Simulation summary

TaSn2InO8 (C2/m)
functional: r2SCAN meta-GGA
low-frequency dielectric constant: 17.6

Al3AsSe3 (Cm)
functional: HSE06+D3
low-frequency dielectric constant: 8.6

VCu3Se4 (P-43m)
functional: r2SCAN+rVV10
low-frequency dielectric constant: 8.4

KGe2N3 (Cmc21)
functional: r2SCAN meta-GGA
low-frequency dielectric constant: 9.9

Ta2N3F (C2/m)
functional: r2SCAN meta-GGA
low-frequency dielectric constant: 25.9

ScAlO3 (R3c)
functional: r2SCAN meta-GGA
low-frequency dielectric constant: 14.9

PbGe(BO3)2 (R-3)
functional: r2SCAN meta-GGA
low-frequency dielectric constant: 15.8